Computed values

| Compound | Space group | System | Functional | Remark | Result |
|---|---|---|---|---|---|
| aluminum vanadium oxide AlVO$_{4}$ | F-43m | Pb$_{Al}$, sublattice concentration 1/8 | PBEsol+U | - | net μ$_{spin}$ per cell 1 μB; maximum atom-resolved spin moment 0.226 μB |
| VRb$_{2}$Cl$_{4}$Br$_{2}$ | I4/mmm | (101) surface plane, 11.5 Å thin film | r2SCAN+D3(BJ)-ATM | - | total magnetic moment per atom 0.11 μB per atom |
| Bi$_{4}$P$_{4}$TeS$_{3}$ | Pm | - | PBEsol | - | ΔH$_{f}$ -0.06 eV/atom |
| cesium molybdenum fluoride Cs$_{2}$MoF$_{6}$ | P-3m1 | neutral H$_{i}$, 27-atom supercell | HSEsol | - | calculated maximum gap around the Fermi energy 3.674 eV; calculated highest occupied to lowest unoccupied eigenvalue gap 0.118 eV; net μ$_{spin}$ per cell 7 μB; maximum atom-resolved spin moment 1.585 μB |
| Ga$_{8}$P$_{2}$As$_{3}$Sb$_{3}$ | Pm | Ge$_{Ga}$ (site 1 of 8), sublattice concentration 1/16 | PET-OMAD-S (machine-learned potential) | - | substitution energy E$_{sub}$ 0.85 eV |
| hafnium telluride HfTe | P4/nmm | - | optB88-vdW | - | density of states within about 0.4 eV of the Fermi energy 0.677 states/eV per atom |
| niobium vanadium cobalt germanide NbVCo$_{2}$Ge$_{2}$ | Pm | neutral Nb$_{V}$ (site 2 of 4), 48-atom supercell | N12 | - | calculated maximum gap around the Fermi energy 0.789 eV; calculated highest occupied to lowest unoccupied eigenvalue gap 0.789 eV |
| lanthanum nickel silver phosphide La$_{2}$Ni$_{4}$AgP$_{3}$ | P-4m2 | neutral Ni$_{i}$, vs. pure elements, 30 atoms/cell | r2SCAN+rVV10 | - | E$_{form}$ 1.19 eV |
| intermetallic Zr$_{5}$ScFe$_{4}$Cu$_{2}$ | I4/mmm | - | PBEsol | - | atomic volume 15.7 Å³ per atom |
| MoTi$_{2}$C$_{2}$N | Imm2 | - | r²SCAN | - | atomic volume 10.0 Å³ per atom |
| ReO3-type TiF$_{3}$ | - | - | r2SCAN+rVV10 | - | density of states within about 0.4 eV of the Fermi energy 0.543 states/eV per atom; degree of spin polarisation around E$_{F}$ 99.88 %; maximum atom-resolved spin moment 0.791 μB |
| gallium tantalum oxide GaTaO$_{4}$ | C2/m | (001) surface plane, 19.1 Å thin film | SOGGA | - | surface energy per unit area 0.54 J/m² |
| ruthenium cobalt lead oxide RuCoPbO$_{6}$ | P312 | (11-20) surface plane, 7.6 Å thin film | PBEsol | doubtful | total magnetic moment per atom 0.18 μB per atom |
| W$_{2}$GeSi$_{3}$ | P2$_{1}$/m | Sb$_{Ge}$, sublattice concentration 1/4 | PBEsol | - | substitution energy E$_{sub}$ 1.76 eV |
| HgCsFCl$_{2}$ | P2$_{1}$/m | - | r²SCAN | - | lattice constant a 7.558 Å; unit-cell parameter b 4.619 Å; length of lattice vector c 8.457 Å |
| Hf2SnS4Se2 | P-3m1 | - | DD-RSH-CAM | - | calculated maximum gap around the Fermi energy 1.443 eV; calculated highest occupied to lowest unoccupied eigenvalue gap 1.443 eV |
| Mg2GeO4 | Fd-3m | Au substituting for Ge, 1 in 8 | LDA | - | net μ$_{spin}$ per cell 3 μB; maximum atom-resolved spin moment 1.030 μB |
| GaIn$_{2}$P$_{2}$As | I-4m2 | - | PBEsol+D3(BJ) | doubtful: it includes the strain energy of another functional's geometry | ΔH$_{f}$ -0.18 eV/atom |
| calcium vanadium oxide CaV$_{3}$O$_{8}$ | C2/m | (110) surface plane, 14.0 Å thin film | PBEsol | - | calculated energy gap 0.00 eV |
| intermetallic CaCuZnAl | R3m | neutral Ca$_{Al}$, 32-atom supercell | MGGAC | - | density of states within about 0.4 eV of the Fermi energy 0.389 states/eV per atom |
| PuRbCsO$_{2}$Br$_{4}$ | Cm | - | HSE12s | - | total magnetic moment per atom 0.22 μB per atom |
| Heusler MnCo2Si | Fm-3m | As substituting for Si, 1 in 8 | MVS | - | density of states within about 0.4 eV of the Fermi energy 0.429 states/eV per atom; degree of spin polarisation around E$_{F}$ 19.13 %; net μ$_{spin}$ per cell 41.31 μB; maximum atom-resolved spin moment 3.307 μB |
| intermetallic SrRh$_{2}$Sn$_{2}$ | P4/nmm | - | PBEsol | - | elastic modulus C$_{33}$ 136.6 GPa; elastic modulus C$_{44}$ 31.36 GPa; Poisson's ratio (Voigt–Reuss–Hill average) 0.369; polycrystalline longitudinal sound velocity 4.175 km s⁻¹; transverse acoustic velocity v$_{T}$ in polycrystalline form 1.900 km s⁻¹; θ$_{D}$ from elastic constants 228.6 K |
| Pb$_{4}$SSe$_{2}$Te | R3m | Na$_{Pb}$ (next to 3 Se and 3 Te), sublattice concentration 1/16 | HSE06 | - | calculated maximum gap around the Fermi energy 0.745 eV; calculated highest occupied to lowest unoccupied eigenvalue gap 0.000 eV |